DFT results

orthorhombic Ag3Al intermetallic [Pmmn, orthorhombic]; EAM (force field); average volume per atom: 17.1 Å³/atom
trigonal Pb2Ge5Si5 [P3m1, trigonal], -0.8% biaxial strain in the (0001) plane; r2SCAN meta-GGA; average volume per atom: 24.0 Å³/atom
tetragonal Zn3Se2 (zinc selenide) [P4mm, tetragonal]; DFT (PBEsol); average volume per atom: 26.9 Å³/atom
tetragonal Pb2Sn2Se3S [I4/mmm, tetragonal], at 1 GPa; DFT-LDA; average volume per atom: 25.6 Å³/atom